With DD-PBE0 on HSE06 geometries, we obtain for N on O's site in InGaZnO4 (P2/m) (Ga and Zn ordered in rows, charge 0, spin 1/2, on the O site with 2 Ga and 2 Zn at a mean 2.03 Å, about Cs symmetry, nucleus: In with 6 O at 2.14 to 2.22 Å, 3.22 Å from the atom with the most spin) (remark: the isotropic part lacks core polarization) a ¹¹⁵In isotropic hyperfine constant of -25.2 MHz and a ¹¹⁵In anisotropic HF coupling A_aniso (A∥ = A_iso + 2A_aniso) of -0.27 MHz.